First-principles data

Crystal; Case; Theory; Remark; Result
Si(111) whose top-layer Si atoms each carry one Cl; etch step Cl2(g) → Cl (held as an anion, near the surface but with no covalent bond to it) + Cl (on its neighbour Si and a further Si), with the surface's Si-Si parted (the first reaction of Cl2 near the Si-Si back bond of (*Si)3SiCl), 1.15 nm² cell; rev-vdW-DF2//r2SCAN+rVV10; "r2SCAN+rVV10 missed its lab check on barriers; another bond may react more easily"; "activation energy from the adsorbed state 1.52 eV; TS energy relative to separated reactants 1.38 eV; E_a,rev 0.17 eV; overall barrier (largest rise from any state to a later one) 1.52 eV"
hydroxylated m-HfO2(-111) (2.3 terminal OH nm⁻², 2.3 bridging OH nm⁻²); "reaction O-H* + O-Hf(MeCp)2(OMe)* → (O)2Hf(MeCp)2* + MeOH (later ligand exchange; following O-H* + Hf(MeCp)2Me(OMe) → O-Hf(MeCp)2(OMe)* + CH4; the grafted Hf is bonded to one O of the surface), 1.31 nm² cell"; ωB97M-V//r2SCAN+rVV10; "r2SCAN+rVV10 missed its lab check on barriers; other bonds change too"; "activation energy 1.52 eV; reverse activation energy from the adsorbed products 0.00 eV; E_a,overall incl. desorption (largest energy increase from any state to a later one) 2.07 eV"